Calculated properties

At the rev-vdW-DF2//r2SCAN+rVV10 level, the reaction HF(g) → HF(surface, split or whole) on hydroxylated monoclinic ZrO2(-111), with 4.5 bridging OH per nm², after adsorbing 1.5 HF per nm² (1.33 nm² cell) (remark: not checked against measurements; a rebuilt layer, which a real surface needn't reach) shows an average reaction energy from zero to this coverage of -1.64 eV and a ΔEr averaged over the coverage interval starting at 0.8 nm⁻² and ending at this coverage of -1.63 eV.
At the BEEF-vdW on rescaled rev-vdW-DF2 geometries level, a substitutional Sb impurity at a lattice site 4.6 Å beneath the (10-10) surface of Ru (remark: the same calculation in rev-vdW-DF2 missed its lab check on pure metals) shows an E_subst for Sb replacing Ru, with μ(Sb) = E(SbH3, gas) − (3/2)E(H2, gas) and μ(Ru) = E(solid Ru) per atom of -0.48 eV.
At the r2SCAN with semicore states level, an O atom (bonded to 4 In at 2.13 to 2.28 Å) (the lower in coupling of 2 such) in amorphous InGaZnO_x (In/Ga/Zn molar ratio 4/1/1) (quenched structure 2, no defects) (remark: such values missed their lab check; a learned potential made the glass) shows a NQCC C_Q for ¹⁷O of -1.76 MHz.
According to ωB97X-D3(BJ), the ligand redistribution WCl6(g) + Al(CH3)3(g) → W(CH3)Cl5(g) + Al(CH3)2Cl(g) has a W-C bond length in the first product (bond formed by the reaction) of 2.14 Å, a Mayer bond order of the new W-C bond in the first product of 1.05, a Hirshfeld partial charge on the W atom of the first product of 0.57 e, an Al-Cl distance (new bond, second product) of 2.11 Å, a Mayer bond order between the newly bonded Al and Cl atoms in the second product of 1.14 and a Hirshfeld atomic charge of Al in the second reaction product of 0.58 e.
At the scalar-relativistic MP2 level, a pair of neutral V and Nb atoms in vacuum (most stable electronic state found, E = 0 for the dissociated atoms) (remark: not checked against measurements; far from CCSD(T), as second order isn't enough) shows a pair potential V(r) at r = 1.2 Å of 27.64 eV, a pair potential V(r) at r = 1.3 Å of 11.55 eV, a pair potential V(r) at r = 1.4 Å of 1.470 eV, a pair potential V(r) at r = 1.5 Å of -4.726 eV and a pair potential V(r) at r = 1.6 Å of -8.416 eV.
According to r2SCAN+rVV10, Se-for-P substitution in suspended monolayer black phosphorus (remark: such values missed their lab check) has a (+1/0) level relative to the valence band maximum of 0.05 eV, a (+1/0) level's depth below the conduction band minimum of 0.98 eV, an absolute (+1/0) transition level (vacuum level = 0) of -5.15 eV, a (0/-1) level relative to the valence band maximum of 1.13 eV, a (0/-1) level's depth below the conduction band minimum of -0.10 eV and an absolute (0/-1) transition level (vacuum level = 0) of -4.06 eV.
At the r2SCAN+rVV10 level, a free-standing (001) film of 2 cation layers cut from θ (C2/m) Al2O3 (indexed on a 11.8 × 2.9 × 5.6 Å cell, bare) (remark: not checked against measurements; the film left that phase as it relaxed, and what it became depends on the search) shows an ECoN in cation layer 1 from the surface (mean of both sides) of 3.9.
According to r²SCAN, an O atom (bonded to 1 In, 2 Ga and 1 Zn; 3.65 Å from the defect) at an O vacancy holding one H (charge -1; as H on metal; the missing O was bonded to 1 In, 1 Ga and 2 Zn; nearest metals Ga at 1.7 Å, Zn at 2.0 Å, Zn at 2.4 Å, In at 3.1 Å and Ga at 3.2 Å) in amorphous form of InGaZnO4 (remark: not checked against measurements; a learned potential made the glass; it may ionize in a larger cell; metals trap two of the electrons, and in HSE06 such forms are almost never as stable as charge +1; without the cell's charged background, about 0.2 eV higher per unit of positive charge; with the core hole its sign may differ) has an initial-state O 1s core-level shift (CLS) from the mean O binding energy in the defect-free film of 0.34 eV and an initial-state ΔBE(O 1s) vs. the same atom without the defect of 0.02 eV.
According to HSE06 on r2SCAN geometries, an O atom (neighbours Ga at 1.81 Å (which has 4 O), Ga at 1.84 Å (4 O), Ga at 2.27 Å (4 O); 2.72 Å from the defect) at an O vacancy holding one H (charge 0; as H on metal; the missing O was bonded to 2 Ga and 1 Zn; nearest metals Ga at 1.8 Å, Ga at 2.0 Å, Zn at 2.1 Å, Ga at 2.9 Å and Ga at 3.6 Å) in amorphous In-Ga-Zn oxide (In:Ga:Zn = 1:4:1) (remark: not checked against measurements; a learned potential made the glass; it may ionize in a larger cell; this form is never the stable one in HSE06) has a ¹⁷O isotropic hfcc of -141 MHz, a smallest-magnitude principal component of the oxygen-17 hyperfine interaction of -134 MHz, a principal ¹⁷O hyperfine coupling constant of intermediate magnitude of -134 MHz and a ¹⁷O HFC tensor principal value of greatest magnitude of -154 MHz.
According to r2SCAN + spin-orbit coupling + Boltzmann transport with a constant relaxation time, BiPtTe [P213] (r2SCAN structure) (remark: the same calculation in r2SCAN missed its lab check on Hall coefficients for a constant mean free path; without dispersion, so weakly bound layers or chains may lie too far apart; the mean Hall coefficient's sign depends on the scattering that is assumed) has an ordinary Hall coefficient for ωcτ ≪ 1 at 295 K (RH < 0 for electrons) of -2.43 ×10⁻¹⁰ m³/C.
According to GGA-PBEsol, paired Al and Ir vacancies in Al3Ir [P63/mmc, No. 194] (remark: not checked against measurements; the crystal distorts easily, so it may depend on the cell; may not be converged with the cell's size) has a complex binding energy (> 0 is attractive) for Al vacancy and Ir vacancy of 0.50 eV.
According to ωB97M-V//ωB97X-D3(BJ), the gas-phase ion-pair formation e⁻ + Zr(OiPr)3 → Zr(OiPr)2⁺ + OiPr⁻ + e⁻ (remark: not checked against measurements) has a 0 K thermochemical limit for the reaction of 9.05 eV.